First-principles data

Task: estimate the r2SCAN result for LaS3Tm in No. 11.
Answer: elastic modulus c11 125 GPa, elastic modulus c12 51.9 GPa, elastic modulus c13 54.7 GPa, elastic modulus c22 152 GPa, elastic modulus c23 55.5 GPa and elastic modulus c33 126 GPa